CoFeSi(010) surface (C2/m)
functional: r²SCAN
surface energy: 2.09 J/m²

TiZr3Ra4O12(201) surface (P4/mmm)
functional: r²SCAN
remark: may be polar
surface energy: 1.26 J/m²

Cd3MgS4(100) surface (Pmn2_1)
functional: r²SCAN
surface energy: 0.49 J/m²

Ag4TeS5(1-11) surface (P-1)
functional: r²SCAN+rVV10
surface energy: 0.39 J/m²

Cu2BaGeS4(10-11) surface (P3_121)
functional: r²SCAN
remark: may be polar
surface energy: 0.57 J/m²

WYN2(103) surface (Pnma)
functional: r²SCAN
surface energy: 1.91 J/m²

Y6CoBi2 (Imm2), (011) surface
functional: r²SCAN+rVV10
surface energy: 1.03 J/m²

ZnFe2(01-11) surface (P-3m1)
functional: r²SCAN+rVV10
surface energy: 2.17 J/m²

wolframite nickel(II) tungstate(010) surface
functional: r²SCAN+U
surface energy: 0.78 J/m²

TiSc3O6(11-20) surface (R-3)
functional: r²SCAN
surface energy: 1.34 J/m²

Ba4Cu3Mn2O4S4 (Ibam), (011) surface
functional: r²SCAN
surface energy: 0.64 J/m²

inverse perovskite AlSc3N(310) surface
functional: r²SCAN
surface energy: 1.85 J/m²

BeCdGe2P4 (I-4), (121) surface
functional: r²SCAN
surface energy: 0.84 J/m²

InCdPS(010) surface (Pmn2_1)
functional: r²SCAN
surface energy: 0.42 J/m²

Ge2S (Cmcm), (010) surface
functional: r²SCAN+rVV10
surface energy: 0.15 J/m²

Zn2SiTe4(100) surface (I-42m)
functional: r²SCAN+rVV10
surface energy: 0.44 J/m²

BiSc3Te2 (R-3m), (10-11) surface
functional: r²SCAN
surface energy: 0.79 J/m²

MnLaSi2(150) surface (Cmcm)
functional: r²SCAN
surface energy: 1.01 J/m²

Ni5Sc9Ge8(012) surface (Immm), spin polarization neglected
functional: r²SCAN
surface energy: 1.63 J/m²

Ir8Fe3(112) surface (C2/m)
functional: r²SCAN
surface energy: 2.53 J/m²

Nb3GaNa6Si6O24(1-20) surface (P1)
functional: r²SCAN
surface energy: 1.11 J/m²

Sb3Te2S2(310) surface (C2/m)
functional: r²SCAN+rVV10
surface energy: 0.22 J/m²

MnSmSbO(102) surface (P4/nmm)
functional: r²SCAN
surface energy: 0.72 J/m²

TaYN2(112) surface (Pnma)
functional: r²SCAN
surface energy: 1.69 J/m²